r²SCAN gives a (001) film of ScVSb (about 13 Å thick (on the ordered crystal's own axes), with Y for the outermost Sc) (remark: doubtful) a work function of 3.40 eV.

optB88-vdW gives HfSe₇Te₃Zr₄ (space group P3m1) (remark: doubtful: the average over energy may be far from the value at the Fermi level itself, and can even change the other way) a N(E) within ~0.4 eV of EF of 0.246 states/eV per atom.